DFT results

MoAl$_2$Cu (No. 123) by PBEsol (remark: without LO-TO splitting) → ω$_{max}$(Γ) 306 cm-1
GaTeCl (P21/m) by r2SCAN+D3(BJ) (remark: without LO-TO splitting) → ω$_{max}$(Γ) 398 cm-1
Sr$_3$Bi$_2$O$_4$Te$_2$ (No. 166) by r2SCAN+D3(BJ) (remark: without LO-TO splitting) → ω$_{max}$(Γ) 408 cm-1
Mg$_2$ScPb (No. 123) by LDA (remark: without LO-TO splitting) → ω$_{max}$(Γ) 266 cm-1
AlTi$_5$ (No. 187), at p = 10 GPa by PBEsol (remark: without LO-TO splitting) → ω$_{max}$(Γ) 367 cm-1
WPd$_2$ (No. 71), +3% equibiaxial strain in (001), other strain components zero by HSE06 (remark: without LO-TO splitting) → ω$_{max}$(Γ) 213 cm-1
Sc$_3$ZnC (No. 221) by r2SCAN (remark: without LO-TO splitting) → ω$_{max}$(Γ) 421 cm-1
BaFeAsO$_6$ (No. 149), at the lattice parameters of BaRuAsO$_6$ by PBEsol (remark: without LO-TO splitting) → ω$_{max}$(Γ) 669 cm-1
SnZn4Te5 (Imm2) by HSE06 (remark: without LO-TO splitting) → ω$_{max}$(Γ) 185 cm-1
MgHgS$_2$ (No. 26) by PBEsol (remark: without LO-TO splitting) → ω$_{max}$(Γ) 346 cm-1
Be$_2$Mg$_2$Se$_3$Te (No. 160) by r2SCAN (remark: without LO-TO splitting) → ω$_{max}$(Γ) 550 cm-1
CsSrH$_2$F (No. 123), (001)-plane biaxial strain: +2% by PBEsol (remark: without LO-TO splitting) → ω$_{max}$(Γ) 968 cm-1
Cd5SSeTe3 (R3m, #160), +0.8% uniaxial strain parallel to [0001] by r2SCAN (remark: without LO-TO splitting) → ω$_{max}$(Γ) 268 cm-1
CaCo$_2$SiSb (No. 107) by MACE-MPA-0 (machine-learned potential) (remark: without LO-TO splitting) → ω$_{max}$(Γ) 330 cm-1
ScZn$_2$NiB (No. 123) by PBEsol (remark: without LO-TO splitting) → ω$_{max}$(Γ) 636 cm-1
Ni3Si (Pm-3m), +2.25% shear strain between [110] and [001] by GFN1-xTB (tight binding) (remark: without LO-TO splitting) → ω$_{max}$(Γ) 164 cm-1